First-principles data

- Ba2PbB2S6 (C2/m): HSE06 hybrid DFT theoretical band gap 1.98 eV
- MgAlF5 (Immm): r2SCAN meta-GGA energy above hull 46 meV/atom, cohesive energy 5.19 eV/atom, density 3.07 g/cm³
- Y6SnGe2S3 (C2/m): r2SCAN meta-GGA electrons per atom (filled shells, Y 4d) 2.0, band centre from the Fermi level (filled shells, Y 4d) -2.75 eV, electrons per atom (filled shells, Sn 5s) 1.3, band centre from the Fermi level (filled shells, Sn 5s) -7.16 eV, electrons per atom (filled shells, Sn 5p) 3.1, band centre from the Fermi level (filled shells, Sn 5p) -1.50 eV
- Li2NpMo2O10 (P-1): r²SCAN+U site moments (Np) 0.81 μB
- Y4Ta2Sn3C3 (C2/c): r2SCAN meta-GGA states at the Fermi level per eV per atom of its element (Y 4d) 0.44, states at the Fermi level per eV per atom of its element (Ta 5d) 0.65, states at the Fermi level per eV per atom of its element (Sn 5s) 0.016, states at the Fermi level per eV per atom of its element (Sn 5p) 0.16, states at the Fermi level per eV per atom of its element (C 2p) 0.090
- Ca8Zn2Ga (C2/m): r2SCAN meta-GGA elastic constant (C11) 40.3 GPa, elastic constant (C12) 13.0 GPa, elastic constant (C13) 15.8 GPa, elastic constant (C22) 49.6 GPa, elastic constant (C23) 17.6 GPa, elastic constant (C33) 45.0 GPa
- Mg3Rh2AgIn3 (P-62m): r2SCAN meta-GGA electrons per atom (filled shells, In 5p) 2.6, band centre from the Fermi level (filled shells, In 5p) -3.16 eV
- Cr5O8 (C2/m): r²SCAN+U states at the Fermi level per eV per atom of its element (Cr 3d) 0.52, states at the Fermi level per eV per atom of its element (O 2p) 0.33